1. ThNi4Al [No. 65]: r²SCAN magnetization M 0.00 μ_B/atom
2. Fd-3m NdPt2(100) on Fm-3m CaS(100): r2SCAN+rVV10 with HSE06 band edges (remark: this method failed a lab check: a barrier's change between two metals on one substrate; 4f levels left out) electron barrier height 0.928 eV, hole barrier height 2.47 eV
3. C2/c BiVO4(010) on I41/a CaWO4(001): r2SCAN+rVV10 with HSE06 band edges VBO (film − the substrate) 0.965 eV, CBO (film − the substrate) -1.48 eV
4. zinc telluride (001)/nickel antimonide interface: r²SCAN interfacial energy σ 0.929 J/m^2
5. In0.3125Ga0.6875As0.5625Sb0.4375/In0.25Al0.75As heterojunction on In0.73Al0.27As(001): HSE06 with spin–orbit coupling CBO (second layer − the first layer) 0.575 eV, VBO (first layer − the second layer) 0.624 eV, computed band gap of the first layer 0.425 eV, computed band gap of the second layer 1.62 eV
6. Fm-3m lithium fluoride (100)/R-3m NaScO2(10-14) heterostructure: r2SCAN+rVV10 with HSE06 band edges VBO (film − the substrate) -3.54 eV, CBO (film − the substrate) 2.52 eV
7. AuV on amorphous ZrO2: r2SCAN with HSE06 band edges (remark: a learned potential made the glass; doubtful) hole barrier height 3.70 eV
8. P-4m2 InGaP2(100) [zincblende (110)]/F-43m gallium arsenide (110) heterostructure: r2SCAN+rVV10 with HSE06 band edges VBO (film − the substrate) -0.406 eV, CBO (film − the substrate) 0.0690 eV [experiment: the interface of GaAs with Ga0.5In0.5P: conduction band offset 0.1 eV (Ga0.5In0.5P's edge is the higher, film, random alloy, type I, approximate, high-pressure photoluminescence); the interface of In0.5Ga0.5P with GaAs: valence band offset 0.24 eV (in size, capacitance profiling)]
9. C2/m CuAl(11-2) grown on Pnma phosphorus pentoxide (100): r2SCAN+rVV10 shortest interatomic distance across the interface 2.08 Å, potential step due to the interface dipole 0.552 eV
10. F-43m cadmium selenide (111)A/Immm cesium peroxide (010) heterostructure: r2SCAN+rVV10 with HSE06 band edges VBO (film − the substrate) -0.588 eV, CBO (film − the substrate) -2.43 eV
11. HoNi4Al [No. 65], (010) face, treated as non-magnetic: r²SCAN surface energy γ 2.03 J/m^2
12. 1L-bismuth selenide/1L-germanium monohydride: HSE06 with r2SCAN's spin-orbit shift (remark: unreliable, as it has next to no gap) computed band gap of the bottom layer 1.95 eV, computed band gap of the top layer 0.915 eV
13. Fm-3m NiSi2(110) on F-43m GaP(110): r2SCAN+rVV10 (remark: this method failed a lab check: work of separation) W_sep 1.57 J/m^2
14. Fm-3m potassium chloride (100) grown on I41/amd gadolinium vanadate (110): r2SCAN+rVV10 W_sep 0.353 J/m^2, shortest interatomic distance across the interface 2.56 Å, potential step due to the interface dipole -1.37 eV
15. P-3m1 ZrSe2(0001) on P21/c LaVO4(010), fit 2: r2SCAN+rVV10 with HSE06 band edges VBO (film − the substrate) 2.12 eV, CBO (film − the substrate) -2.16 eV
16. Si0.40625Ge0.59375/Si0.5Ge0.375Sn0.125 heterojunction on Si(001): HSE06 with spin–orbit coupling CBO (second layer − the first layer) -0.0929 eV, VBO (first layer − the second layer) -0.168 eV, computed band gap of the first layer 0.713 eV, computed band gap of the second layer 0.452 eV
17. P-3m1 MgAl2C2(10-11) grown on F-43m aluminum phosphide (110): r2SCAN+rVV10 W_sep 0.872 J/m^2, shortest interatomic distance across the interface 2.07 Å, potential step due to the interface dipole -1.48 eV
18. P63/mmc barium nickelate (10-10) with a Fm-3m aluminum(111) overlayer: r2SCAN+rVV10 with HSE06 band edges (remark: this method failed a lab check: a barrier's change between two metals on one substrate) electron barrier height 0.582 eV, hole barrier height 2.61 eV
19. interface between indium(101) and Ti-terminated 211 MAX-type Ti2AlN(0001): r2SCAN+rVV10 W_sep 3.00 J/m^2, adhesion work (no more than twice the surface energy of the metal) 1.03 J/m^2, equilibrium contact angle 0 deg, interfacial spacing d 2.33 Å
20. Pnma magnesium orthosilicate (100) grown on Pna21 magnesium silicon nitride (120): r2SCAN+rVV10 W_sep 2.29 J/m^2, shortest interatomic distance across the interface 1.77 Å, potential step due to the interface dipole -1.42 eV
21. Fm-3m sodium bromide (100)/Amm2 potassium niobate (100) heterostructure: r2SCAN+rVV10 with HSE06 band edges VBO (film − the substrate) 0.278 eV, CBO (film − the substrate) 2.33 eV
22. F-43m boron nitride (110) with a P63/mmc titanium(0001) overlayer: r2SCAN+rVV10 with HSE06 band edges (remark: this method failed a lab check: a barrier's change between two metals on one substrate) electron barrier height 3.24 eV, hole barrier height 2.55 eV
23. P-6m2 gallium selenide (0001)/P-3m1 thulium oxysulfide (0001) heterostructure: r2SCAN+rVV10 with HSE06 band edges (remark: 4f levels left out) VBO (film − the substrate) 0.0211 eV, CBO (film − the substrate) -2.33 eV
24. Pm-3m TiIr3(110) on Pm-3m TaIr3(110), fit 3: r2SCAN+rVV10 W_sep 7.66 J/m^2, shortest interatomic distance across the interface 2.69 Å, ΔΦ (film relative to the substrate) 0.692 eV
25. Fm-3m Ag(110) on P-1 In4Sn3O12(001): r2SCAN+rVV10 (remark: this method failed a lab check: work of separation) W_sep 1.23 J/m^2
26. P63/mmc tantalum disulfide (0001) grown on Cmcm hafnium disilicide (001): r2SCAN+rVV10 W_sep 1.18 J/m^2, shortest interatomic distance across the interface 2.31 Å, ΔΦ (film relative to the substrate) 1.64 eV
27. Fd-3m magnesium aluminate (100) with an Im-3m molybdenum(110) overlayer, lattice match 2: r2SCAN+rVV10 with HSE06 band edges (remark: this method failed a lab check: a barrier's change between two metals on one substrate) electron barrier height 2.61 eV, hole barrier height 4.66 eV
28. I4/mcm Cr5B3(101) on Immm Na2PtO2(010): r2SCAN+rVV10 (remark: this method failed a lab check: work of separation) W_sep 2.84 J/m^2
29. sodium antimonate/BiGaO3 heterojunction on CaTiO3(001): a dielectric-dependent hybrid with spin–orbit coupling (remark: this method failed a lab check: barrier for electrons) CBO (second layer − the first layer) 1.47 eV
30. Ru3Ti on amorphous ZrO2: r2SCAN with HSE06 band edges (remark: a learned potential made the glass; doubtful) hole barrier height 3.63 eV
31. P-3m1 MgBr2(0001) on P-3m1 SrMg2As2(0001): r2SCAN+rVV10 W_sep 0.199 J/m^2, shortest interatomic distance across the interface 3.23 Å, potential step due to the interface dipole -0.377 eV
32. Ti3P [P42/n], (121) surface: r²SCAN surface energy γ 2.18 J/m^2